HSE06 gives BaMgTl2Cl6 (space group R-3) (remark: doubtful) a CBM effective mass of 0.80 m0.
HSE06 predicts that rhombohedral GaAl4As3Bi2 (space group No. 160) (remark: doubtful: the gap is so narrow that the bands may be inverted) has a CBM effective mass of 0.04 m0.
LDA predicts that CsTaO3 (space group Cmmm) has a CBM effective mass of 0.45 m0.
r2SCAN predicts that CdAg2ZrS4 (space group I-4) has a CBM effective mass of 0.66 m0.
PBEsol gives CsKAu2F8 (space group Imm2) (remark: doubtful) a CBM effective mass of 2.48 m0.
mBEEF gives tetragonal Mg2PbZnSe4 (space group No. 121) a CBM effective mass of 0.59 m0.
vdW-DF predicts that ZrHf2S2Se4 (space group P3m1) has a CBM effective mass of 0.72 m0.
r²SCAN+D3(BJ)-ATM predicts that Nb4N4SO3 (space group P1) (remark: doubtful) has a CBM effective mass of 0.97 m0.
r²SCAN+rVV10 predicts that rhombohedral ScInS2 (space group No. 160) has a CBM effective mass of 0.34 m0.
LDA predicts that orthorhombic BaAl2Te2Se2 (space group No. 30) (remark: doubtful) has a CBM effective mass of 0.39 m0.
r²SCAN+rVV10 gives rhombohedral CdZnIn4O8 (space group No. 160) a CBM effective mass of 0.19 m0.
HSE06 predicts that RbKCa2Sb2 (space group P4mm) has a CBM effective mass of 0.24 m0.
r²SCAN-L predicts that monoclinic Ba6S5Te (space group No. 12) (remark: doubtful) has a CBM effective mass of 0.47 m0.
TASK gives FrGaO2 (space group I-42d) a CBM effective mass of 0.33 m0.
HSE06 predicts that monoclinic Cd2Hg2SeS3 (space group No. 5) has a CBM effective mass of 0.10 m0.
PBEsol gives rhombohedral CsNaS (space group No. 166) a CBM effective mass of 0.32 m0.
mBEEF predicts that SrMgZn2H8 (space group Cmmm) has a CBM effective mass of 0.38 m0.
HSEsol gives Rb2NaInI2Cl2 (space group P2/m) a CBM effective mass of 0.60 m0.
r2SCAN gives tetragonal NaBeAs (space group No. 129) (remark: doubtful) a CBM effective mass of 0.37 m0.
r2SCAN gives Na2CdGeSe3S (space group Cm) a CBM effective mass of 0.45 m0.
MS1 predicts that monoclinic Zn2Ge2P3Sb (space group No. 5) (remark: doubtful) has a CBM effective mass of 0.12 m0.
GFN1-xTB (tight binding) predicts that tetragonal Cu2ZnI4 (space group No. 121) has a CBM effective mass of 0.42 m0.
TASK predicts that CaIn2Te4 (space group Cccm) has a CBM effective mass of 0.32 m0.
PBEsol predicts that tetragonal Na2TlPSe4 (space group No. 121) has a CBM effective mass of 0.88 m0.
PBEsol+SOC predicts that rhombohedral Na4RaP2 (space group No. 166) has a CBM effective mass of 0.09 m0.
LDA predicts that rhombohedral Cs2Sn2O3 (space group No. 166) has a CBM effective mass of 0.24 m0.
rev-vdW-DF2 gives Sr3Ca3PbS8 (space group R-3m) (remark: doubtful: the gap is so narrow that the bands may be inverted) a CBM effective mass of 0.18 m0.
r2SCAN predicts that HfTiSe4 (space group P21) has a CBM effective mass of 0.74 m0.
LDA gives MgZnZrTiN4 (space group P2/m) a CBM effective mass of 0.47 m0.
PBEsol gives tetragonal CuAuZnGeS4 (space group No. 82) (remark: doubtful: the gap is so narrow that the bands may be inverted) a CBM effective mass of 0.06 m0.
r2SCAN gives trigonal CoAg3C6As6 (space group No. 162) a CBM effective mass of 2.69 m0.
PBEsol gives rhombohedral Ga2Al3PAs4 (space group No. 160) (remark: doubtful) a CBM effective mass of 0.34 m0.